Computed values

| Compound | Space group | Case | Theory | Remark | Result |
|---|---|---|---|---|---|
| monoclinic ZrO2 | No. 14 | pair made of an O vacancy defect and Cl incorporated on the O sublattice, charge -2, spin 1/2, on the O site with 4 Zr at a mean 2.21 Å and the O site with 3 Zr at a mean 2.09 Å, about C1 symmetry, nucleus: Zr with 6 O at 2.10 to 2.30 Å, with the most spin | PBEsol on HSE06 geometries | not checked against measurements | ⁹¹Zr quadrupole coupling constant CQ -30.8 MHz |
| Hf1 O4 Zr1 | No. 7 | zirconium–oxygen divacancy, polar orthorhombic phase, Hf and Zr in alternate (001) planes, charge -3, spin 1/2, on the O site with 1 Hf and 2 Zr at a mean 2.11 Å, about C1 symmetry, nucleus: Zr with 6 O at 2.00 to 2.28 Å, with the most spin | PBEsol on HSE06 geometries | - | ⁹¹Zr quadrupole coupling constant CQ -37.1 MHz; atomic spin population (Voronoi partitioning) 0.277 electrons |